formula & space group & system & theory & distance from the C atom to its nearest neighbour, Se (charge +2) [Å] & displacement of the C atom from the lattice site (charge +2) [Å] & distance from the C atom to its nearest neighbour, Se (charge +1) [Å] & displacement of the C atom from the lattice site (charge +1) [Å] & distance from the C atom to its nearest neighbour, Se (charge -1) [Å] & displacement of the C atom from the lattice site (charge -1) [Å] \\
\hline
ordered Mg$_{0.25}$Zn$_{0.75}$Se & P-43m & C at the Zn position (C$_\text{Zn}$), alloy with an ordered atomic arrangement & HSE06 & 2.04 & 0.04 & 1.94 & 0.53 & 1.96 & 1.57 \\